Simulation summary

* single layer of SnS-type PbGeSSe with Ge and S in the upper sublayer and Pb and Se in the lower sublayer, off-centring reoriented along the zigzag axis, fixed polar-form cell: r²SCAN+rVV10 (remark: not checked against measurements) total energy minus that of the polar form 338.79 meV per 4-atom cell
* SnS-type GeS monolayer, at +4% strain along the armchair axis with the other axis held, in a form that is relaxed from a start with the two planes slid opposite ways, and the metals close together between the chalcogens, on the polar form's lattice: r2SCAN meta-GGA (remark: not checked against measurements) total energy minus that of the polar form 99.44 meV per 4-atom cell
* monolayer SnS in the SnS-type structure, at -2% strain along the armchair axis with the other axis held, in a form that is relaxed from a start with the two planes slid opposite ways, and the metals close together between the chalcogens, on the polar form's lattice: DFT (PBEsol) (remark: not checked against measurements; it has no polar well) total energy minus that of the polar form 485.91 meV per 4-atom cell
* SnS-type SiS monolayer, in a form that is relaxed from a start with the two planes slid opposite ways, and the metals close together between the chalcogens, on the polar form's lattice: r2SCAN meta-GGA (remark: not checked against measurements; the gap closes away from the polar form, so it's sensitive to the k-mesh; the gap closes, so it's sensitive to the k-mesh) total energy minus that of the polar form -364.78 meV per 4-atom cell
* an SnS-type monolayer of SiGeSe2 (Si and Se above, Ge and Se below), in a form with the polar displacement along the diagonal, on its own relaxed lattice: r²SCAN+rVV10 (remark: not checked against measurements; the gap closes away from the polar form, so it's sensitive to the k-mesh) total energy minus that of the polar form 131.67 meV per 4-atom cell
* an SnS-type monolayer of SnGeTe2 (Ge and Te above, Sn and Te below), in a form with the polar displacement turned along the zigzag axis, on the polar form's lattice: r²SCAN+rVV10 (remark: not checked against measurements) total energy minus that of the polar form 90.74 meV per 4-atom cell
* SnS-type PbGeSe2 monolayer, GeSe side up and PbSe side down, in a form that is relaxed from a start with the two planes slid opposite ways, and the metals close together between the chalcogens, on the polar form's lattice: DFT-LDA (remark: not checked against measurements) total energy minus that of the polar form 290.36 meV per 4-atom cell
* an SnS-type monolayer of SnGeSSe (Ge and S above, Sn and Se below), in a form with the polar displacement along the diagonal, on its own relaxed lattice: r²SCAN+rVV10 (remark: not checked against measurements) total energy minus that of the polar form 92.48 meV per 4-atom cell
* an SnS-type monolayer of SnTe, at +2% strain along the zigzag axis with the other axis held, in a form with no polar shift, on the polar form's lattice: HSE06 on r²SCAN+rVV10 geometries (remark: not checked against measurements) total energy minus that of the polar form 22.63 meV per 4-atom cell
* an SnS-type monolayer of PbSnTe2 (Sn and Te above, Pb and Te below), in a form that is relaxed from a start with the two planes slid opposite ways, and the metals close together between the chalcogens, on the polar form's lattice: r²SCAN+rVV10 (remark: not checked against measurements) total energy minus that of the polar form 318.57 meV per 4-atom cell